rev-vdW-DF2 on r2SCAN+rVV10 geometries run on amorphous Hf2Si2O5N2, one H2O molecule, at one cell's lowest site, centred 2.22 Å from the nearest atom of the undisturbed glass, closest contact H to O 1.61 Å (remark: not checked against measurements; a learned potential made the glass; bonds of the glass change; for the intact gas, which may also react with the glass) finished: insertion energy (from the gas phase, negative when bound) = -1.63 eV
DFT (r2SCAN) run on Ni3 Si1 (space group Pm-3m), Cl in an interstitial position (Cl_i), most stable position, Cl coordination: 6 Ni, Cl source: Cl2(g) (remark: not checked against measurements; the small cell strains the interstitial, raising its energy) finished: E_sol (no ZPE) = 6.57 eV, heat of solution with zero-point correction = 6.62 eV
PBEsol on r2SCAN geometries run on ScAl (space group Pm-3m), Mo on Sc's site, rich limits set by the pure elements or spontaneous vacancies, ignoring other compounds (remark: not checked against measurements) finished: heat of solution of bulk molybdenum at the Sc-rich limit = 1.74 eV, heat of solution of bulk molybdenum at the Al-rich limit = 0.80 eV
RPBE on r2SCAN geometries run on additional gallium atom in the amorphous Ti38B25N37 matrix, initial guess: largest voids, structure relaxed, mean across sites (remark: not checked against measurements; a learned potential made the glass) finished: dissolution energy relative to bulk Ga = 1.27 eV
r2SCAN+rVV10 on rescaled r2SCAN geometries run on TaN (space group P-6m2), I trapped at a vacancy of N, I next to 6 Ta and 8 N, including the vacancy's formation, I taken from I2 gas, removed N referred to the pure element (remark: not checked against measurements; the small cell strains the trapped impurity, raising its energy) finished: E_sol (no ZPE) = 12.77 eV, solution energy with zero-point vibrational energy (ZPVE) evaluated at the r2SCAN level = 12.82 eV
PBEsol on r2SCAN geometries run on Al1 Rh1 (space group Pm-3m), Au-for-Al substitution (AuAl) (remark: not checked against measurements) finished: heat of solution of gold (references: bulk Au and bulk Al) = 2.35 eV
optB86b-vdW on r2SCAN geometries run on ZrC (space group Fm-3m), interstitial Mg (remark: not checked against measurements) finished: dissolution energy of Mg, referenced to bulk Mg = 6.85 eV
r2SCAN+rVV10 run on normal-density amorphous SiO2 generated by bond switching, one NO molecule, at the minimum-energy site of one simulation cell, centre 3 Å from the closest atom of the guest-free glass, closest contact N···O = 2.77 Å (remark: not checked against measurements; the glass is a bond-switching model; the search can miss sites where the gas takes an electron or reacts) finished: insertion energy (from the gas phase, negative when bound) = -0.38 eV, change in zero-point energy on dissolution = 0.03 eV
RPBE on r2SCAN geometries run on Mo1 Si2 (space group I4/mmm), Ir-for-Si substitution (IrSi) (remark: not checked against measurements; may not be converged with the cell's size) finished: heat of solution of iridium (references: bulk Ir and bulk Si) = 2.84 eV
PBEsol on r2SCAN geometries run on CoSi2 (space group Fm-3m), Rh on Co's site (remark: not checked against measurements) finished: heat of solution of rhodium (references: bulk Rh and bulk Co) = 0.14 eV
PBEsol on r2SCAN geometries run on Ti3SiC2 (space group P63/mmc), Cr on Ti's site, the lowest of the inequivalent sites (remark: not checked against measurements) finished: heat of solution of chromium (references: bulk Cr and bulk Ti) = 1.58 eV
r2SCAN on r2SCAN+rVV10 geometries run on amorphous In2O3, one H2 molecule, at one cell's lowest site, centred 2.22 Å from the nearest atom of the undisturbed glass, closest contact H to O 2.10 Å (remark: not checked against measurements; a learned potential made the glass; for the intact gas, which may also react with the glass) finished: insertion energy (from the gas phase, negative when bound) = 0.68 eV
r2SCAN+rVV10 on r2SCAN geometries run on additional silver atom in the amorphous InGaZnO4 matrix, defect charge +2, EF at mid-gap, mean over cells (lowest-energy site in each) (remark: not checked against measurements; a learned potential made the glass) finished: dissolution energy relative to bulk Ag = 0.35 eV, solution energy relative to a free Ag atom = -2.82 eV
DFT (r2SCAN) run on C1 N1 Ti2 (space group I41/amd), Nb in an interstitial position (Nb_i), atomically ordered alloy (remark: not checked against measurements; it pushes an atom of Ti off its site) finished: dissolution energy of Nb, referenced to bulk Nb = 9.26 eV
RPBE on rescaled r2SCAN geometries run on N1 Zr1 (space group Fm-3m), B bound to the N vacancy, B with 6 Zr neighbors, incl. vacancy formation, μ_B from α-B, μ_N from elemental N (remark: not checked against measurements) finished: E_sol (no ZPE) = 1.67 eV
optB86b-vdW on r2SCAN geometries run on N5 Ta4 (space group I4/m), Os-for-Ta substitution (OsTa) (remark: not checked against measurements) finished: heat of solution of osmium (references: bulk Os and bulk Ta) = 4.68 eV